First-principles data

r2SCAN+D4 run on calcite (CaCO₃), biaxially strained by +0.8% in the (0001) plane finished: mean electron mass = 1.78 m_e
DFT-LDA run on SnZr₂HfS₈ [I4̄, tetragonal] finished: mean electron mass = 0.48 m_e
DFT (PBE) run on TiSnBa₂O₆ [P4/mmm, tetragonal], +3% [100] uniaxial strain, lateral dimensions fixed finished: mean electron mass = 0.28 m_e
rev-vdW-DF2 run on SnCdO₂ [P4mm, tetragonal] finished: mean electron mass = 0.38 m_e
r2SCAN meta-GGA run on Sn2SiGeO8 [Pmmm] finished: mean electron mass = 0.25 m_e
r2SCAN meta-GGA run on RbCsSiBrI₅ [Imm2, orthorhombic], biaxially strained by +1.6% in the (001) plane finished: mean electron mass = 0.35 m_e
DFT (PBE) run on ZnSiN2 [R3m] finished: mean electron mass = 0.20 m_e
r2SCAN+rVV10 run on Sn3SiO8 [Pmmm], +2% biaxial strain in the (010) plane finished: mean electron mass = 0.20 m_e
DFT (PBEsol) run on Au₂Cs₂Br₅F [Fmm2, orthorhombic] finished: mean electron mass = 0.40 m_e
DFT (PBEsol) run on ZnCd₂MgO₄ [Pm, monoclinic], biaxially strained by -1.6% in the (100) plane finished: mean electron mass = 0.13 m_e
DFT (PBEsol) run on A-La₂O₃, biaxially strained by -3% in the (0001) plane finished: mean electron mass = 1.18 m_e
DFT (PBE) run on Al₂BiYO₆ [I4̄2m, tetragonal] finished: mean electron mass = 0.31 m_e
r2SCAN meta-GGA run on PtNa₂O₃ [Fddd, orthorhombic] finished: mean electron mass = 1.69 m_e
DFT (PBEsol) run on SnTiSr₂O₆ [Fm3̄m, cubic] (remark: doubtful) finished: mean electron mass = 3.06 m_e
DFT (PBE) run on Pb3SSe2 [P-3m1] (remark: doubtful: the gap is so narrow that the bands may be inverted) finished: mean electron mass = 0.12 m_e
mBJ run on BeCdSSe [Pmm2, orthorhombic] finished: mean electron mass = 0.27 m_e
SCAN run on defect chalcopyrite Ga₂ZnS₄, biaxially strained by -1% in the (001) plane finished: mean electron mass = 0.24 m_e
r2SCAN meta-GGA run on Sb₂SeTe₂, 2D sheet, uniaxially strained by +1.5% along a shortest lattice vector, transverse dimensions unchanged finished: mean electron mass = 0.12 m_e
AM05 run on ScRhLi₂O₄ [P3̄m1, trigonal] finished: mean electron mass = 1.04 m_e
DFT (PBEsol) run on TiSiC₂ [R3m, rhombohedral], under uniaxial strain of -0.8% in the [0001] direction (remark: doubtful) finished: mean electron mass = 0.76 m_e
DFT (PBE) run on Al₃GaIn₂N₆ [P3m1, trigonal], at 5 GPa finished: mean electron mass = 0.18 m_e
DFT-LDA run on Al₅GaP₃As₃ [P3m1, trigonal], biaxially strained by +2% in the (0001) plane finished: mean electron mass = 0.15 m_e
DFT (PBE) run on YScTa2O8 [P2], +0.8% uniaxial strain along [010] (remark: doubtful) finished: mean electron mass = 1.79 m_e
DFT (PBEsol) run on SnHfPb₃O₇ [I4mm, tetragonal] finished: mean electron mass = 0.47 m_e